When the aqueous conversion of [TaO(C7H4O3)(OH)2(H2O)]⁻ (distorted octahedral, singlet, ligand bound by 1 carboxyl O and 1 phenolic O) to [Ta(C7H4O3)(OH)4]⁻ (octahedral, singlet, ligand bound by 1 carboxyl O and 1 phenolic O) (balanced by liquid water; ligand, in any protonation state: salicylate) is calculated with ωB97M-V/SMD//B3LYP-D4 with no outer waters (remark: not checked against measurements), the standard Gibbs energy change at 25 °C is -2.0 kJ/mol.
When a Ga atom (bonded to 5 O; to 4 O without the defect; 2.64 Å from the defect) at interstitial H (charge -1; as a hydroxyl; nearest metals Zn at 2.6 Å, Zn at 2.6 Å, Zn at 2.6 Å, Ga at 2.6 Å and Zn at 2.8 Å) in amorphous In-Ga-Zn oxide (In:Ga:Zn = 1:3:6) is calculated with LAK on r2SCAN geometries (remark: such values missed their lab check; a learned potential made the glass; it may ionize in a larger cell; metals trap two of the electrons, and in HSE06 such forms are almost never as stable as charge +1; includes a lasting rearrangement of the glass), the quadrupole coupling C_Q of ⁷¹Ga is 11.1 MHz.
When gaseous SnMe2(tBu) (name: (tert-butyl)dimethyltin) is calculated with binary-encounter-Bethe (BEB) theory on Hartree-Fock orbitals with an ωB97M-V threshold (remark: this method missed its lab check), the peak total electron-impact ionization cross section is 21.0 Å².
When additional Si adatom on Ir(211) already carrying 3.7 Si atoms/nm² (1.09 nm² surface supercell) is calculated with r2SCAN+rVV10//rev-vdW-DF2 (remark: the same calculation in rev-vdW-DF2 missed its lab check on clean surfaces), the formation energy (against SiH4(g) and H2(g)) is -1.59 eV and the change in adsorption energy from the clean surface (positive if weaker) is 1.07 eV.